HSE06-D3(BJ)//r2SCAN+rVV10 predicts that the reaction Mn(CH3COO)2* → Mn vacancy + Mn(CH3COO)2(g) at a top Mn atom (originally bonded to 5 Cl) on MnCl₂ (101̄4) (simulation cell with a 1.58 nm² cross-section parallel to the surface) (remark: not checked against measurements) has an E_des of the etch product of 3.00 eV.
harmonic transition-state theory on rev-vdW-DF2 gives the reaction CuCl* → Cu* + Cl* on Al-terminated θ-CuAl2(001) precovered with 6.2 C2H5 per nm² (1.46 nm² cell) (remark: this method missed its lab check on clean surfaces' barriers; the layer has a lower arrangement that the search missed; the surface itself rearranges; any barrier to entering the layer is left out) a log10(reaction probability per collision from the gas) at 300 °C, site blocking by the layer ignored of 0.0.
ωB97M-V/SMD//B3LYP-D4 predicts that aqueous-phase Si–H bond breaking induced by NH₂O⁻ in the Si(GeH₃)₃–H cluster representing SiGe (microsolvated by 3 extra waters, 1 mol/L etchant, associative route) (remark: this method missed its lab check) has a largest free energy barrier at 25 °C measured from the reactants or any preceding minimum of 75.8 kJ/mol, a base-10 logarithm of the per-bond Eyring rate in s⁻¹ at 25 °C and an etchant concentration of 1 mol L⁻¹ of -0.5 and a common logarithm of the per-bond second-order rate constant k2 in L mol⁻¹ s⁻¹ (Eyring theory, 25 °C, infinite dilution) of -0.5.
rev-vdW-DF2 predicts that the band of the skeletal bend at C bonded to O and Ru (mixed with the skeletal bend at Ru bonded to two C and three O; the higher in wavenumber of 2 such; 2 modes per cell) at the reacting site after the step O-Ru(C5H5)(CO)2* + H2O → O-Ru(OH)(CO)2* + CpH (earlier: RuCpEt(CO)2 binds at O-H and loses Et as C2H6) on hydroxylated α-cristobalite SiO₂(101) (single silanols, 4.9 OH/nm²) (cell covering 1.6 square nanometres) (remark: not checked against measurements; the product may have lower forms) has an out-of-plane IR intensity per cell of 1.0 km/mol.